Simulation summary

## monoclinic TaLi₄NaO₅ (space group C2/m)
DFT (r2SCAN) results
electron effective mass mn* (density of states): 3.1 m0
300 K effective density of conduction-band states NC: 1.4e+20 cm⁻³
energy offset of the second conduction band from the first: 0.02 eV
effective hole mass: 2.0 m0
m*_DOS,h: 6.3 m0
NV (300 K): 4e+20 cm⁻³